Calculated properties

- BaO6SnSrTi in Pmm2: RPBE (remark: doubtful) orientationally averaged effective hole mass (harmonic average) 1.169 m_e
- Al2N5Sc3 in C2/m: optB88-vdW orientationally averaged effective hole mass (harmonic average) 0.433 m_e
- LiNbS3 in R3c: GGA-PBEsol orientationally averaged effective hole mass (harmonic average) 0.758 m_e
- Cd4Zn2SeSTe4 in C2: PBE+D3+U orientationally averaged effective hole mass (harmonic average) 0.201 m_e
- NaLi7F8 in Fm-3m: GGA-PBE (remark: doubtful) orientationally averaged effective hole mass (harmonic average) 2.510 m_e
- Bi2Na2S3Te in Cm: LDA orientationally averaged effective hole mass (harmonic average) 0.660 m_e
- Al4As3Sb in P-43m: LAK orientationally averaged effective hole mass (harmonic average) 0.248 m_e, shear modulus (VRH average) 43.59 GPa, Young's modulus E in the Hill approximation 107.2 GPa, highest zone-center phonon frequency of the computed cell 393.1 1/cm, alloy formation enthalpy from the F-43m parent compounds AlAs and AlSb 37.19 meV per atom
- SSe3W2 in Cm, 2D sheet, 1 layer thick: PBE+D3(BJ) orientationally averaged effective hole mass (harmonic average) 0.452 m_e